Computed values

| Formula | Case | Method | Remark | d$_{min}$(H···O) for O-H···O hydrogen bonds donated by the surface [Å] | Largest Δd(C-C) on adsorption [Å] | Largest C-O bond length change upon adsorption [Å] |
|---|---|---|---|---|---|---|
| butanal adsorbed on amorphous SiO2 with 4.1 OH per nm² | coverage 0.69 per nm², intact | r2SCAN+rVV10 | one small patch, and a learned potential made the glass; the surface is metastable, as it has a lower form; at best metastable, as a reacted form is lower in r2SCAN+rVV10 | 1.80 | -0.020 | 0.019 |